Computed values

crystal & system & method & remark & binding energy per pair of adjacent layers [meV/Å^2] \\
\hline
5-layer stack of BN in Ab Ba Ab Ba Ab stacking & stacking notation starts at the bottom, capitals mark anions & rev-vdW-DF2 & not checked against measurements; this method probably binds layers somewhat too strongly & 21.18 \\